1. Sc4FeBi (space group C2/c), (001) surface, 10.3 Å film: r2SCAN mean distance to the nearest neighbour 2.585 Å, distance between the film's outermost nuclei 9.461 Å, shortest distance between two atoms 2.370 Å
2. (10-10)-oriented BaInRh2 surface (space group R-3m), film thickness 8.0 Å: r2SCAN work function 3.3 eV
3. Pd2AuAg2In2 (space group C2/m), (100) surface, 9.1 Å film: MACE-MPA-0 (machine-learned potential) (remark: doubtful: the cells may differ in a second way, such as a distortion that only some of them made, so their differences needn't come from the stated change) surface energy 0.8 J/m2
4. Ge2Sc3 (space group R-3): r2SCAN+SOC density of states within about 0.4 eV of the Fermi level 0.642 states/eV per atom
5. (1 0 0)-oriented MoO6TaV surface (space group P-421m), film thickness 9.5 Å: HSE12 (remark: doubtful) electron affinity 5.0 eV
6. (1 0 1)-oriented Ga4ScV2 surface (space group I4/mmm), film thickness 12.0 Å: HLE17 work function 5.2 eV
7. (11-20)-oriented Cd2MgSe4Zn surface (space group P3m1), film thickness 4.2 Å: SevenNet-l3i5 (machine-learned potential) surface energy 0.2 J/m2
8. Mo8P5 (space group Pm), neutral Mo vacancy (site 3 of 8), 26-atom cell: LDA density of states within about 0.4 eV of the Fermi level 0.625 states/eV per atom
9. Rb2Mo3As3 (space group P-6m2), K substituting for Rb (site 1 of 2), 1 in 8: BEEF-vdW substitution energy 0.1 eV
10. Ag5Cu3 (space group R-3m): r2SCAN density of states within about 0.4 eV of the Fermi level 0.287 states/eV per atom
11. Rh2NiGa3 (space group P4/mmm): r2SCAN volume 13 Å³/atom
12. FeCuO3 (space group R-3): r2SCAN (remark: not the ground state) largest spin moment on one atom 1.891 μB
13. RhSb2Zr6 (space group P31m), Va(Sb)^×, calculated in a cell of 27 atoms: r2SCAN density of states within about 0.4 eV of the Fermi level 0.899 states/eV per atom
14. CoPtPdNi (space group I-4m2), (100) surface, 7.5 Å film: vdW-DF-cx net moment 0.9 μB/atom
15. Au4Si3Sr2Zn (space group C222), Sn(Si) (5-fold site), site fraction 1/9: HSE06 substitution energy -0.3 eV
16. (0 1 0)-oriented AlO4W surface (space group P21/c), film thickness 9.0 Å: r2SCAN mean distance to the nearest neighbour 1.843 Å, distance between the film's outermost nuclei 8.792 Å, shortest distance between two atoms 1.798 Å